DFT results

Formula, System, Method, Remark, Bond dissociation energy at 0 K [eV]
the gas-phase dissociation Si2Br6 → SiBr3SiBr2 + Br, parent molecule: hexabromodisilane, ωB97M-V//ωB97X-D3(BJ), not checked against measurements, 3.75